DFT results

Formula  Symmetry  System  Method  CBM depth below vacuum [eV]
Ge2N2O  Cmc21  (010) surface, 8.7 Å film  PBE+D3  4.70